Simulation summary

1. terbium iron nitride (Tb<sub>3</sub>Fe<sub>2</sub>N<sub>5</sub>) (space group Immm): derived from VASP (r2SCAN) and from harmonic phonons (PBEsol) ρc_v (PBEsol, harmonic, 298 K) 2.63 MJ/(m³·K)
2. molybdenum copper beryllium boride (MoCuBeB<sub>2</sub>) (space group I-4m2): derived from VASP (r2SCAN) and from harmonic phonons (PBEsol) ρc_v (PBEsol, harmonic, 298 K) 3.34 MJ/(m³·K)
3. LiNiO2 (space group C2/m): derived from our DFT code (r2SCAN) and from harmonic phonons (PBEsol) ρc_v (PBEsol, harmonic, 298 K) 3.90 MJ/(m³·K)
4. CuCoMn2O6 (space group P1): derived from our DFT code (r2SCAN+U) and from harmonic phonons (PBEsol) ρc_v (PBEsol, harmonic, 298 K) 3.27 MJ/(m³·K)
5. α-F<sub>3</sub>Ga: derived from ABINIT (r2SCAN) and from harmonic phonons (PBEsol) ρc_v (PBEsol, harmonic, 298 K) 2.94 MJ/(m³·K)